DFT results

Within DFT-PBEsol, ordered AlP0.25As0.75 (P3m1, No. 156) is found to have a compression modulus of 76 GPa.
Within DFT-PBEsol, ordered GaP0.6As0.4 (Cm, No. 8) is found to have a compression modulus of 78 GPa.